The reaction GaCl3(g) → GaCl2* + Cl* (dissociative adsorption; GaCl2 goes to the N rest atom and Cl to the Al adatom) at an adatom and the nearest rest atom (bare Al and bare N) on bare AlN(000-1)-2×2 surface with Al adatoms (surface cell area 1.00 nm²) was studied in r²SCAN+rVV10 (remark: other bonds change too), where its difference in zero-point energy between the product and the separated reactants (product minus reactants) equals 0.00 eV.

The etch step (*Si)(*SiH)2Si• + Cl2(g) → (*Si)(*SiH)2SiCl + Cl(g) (the dangling bond taking Cl from Cl2) on (110)-oriented silicon in which every top surface atom carries one H atom (1.25 nm² supercell) was studied in r²SCAN+rVV10 (remark: other bonds change too; without the halogen atom's spin-orbit coupling), where its ZPE correction to the reaction energy (separated reactants → separated products) equals 0.01 eV.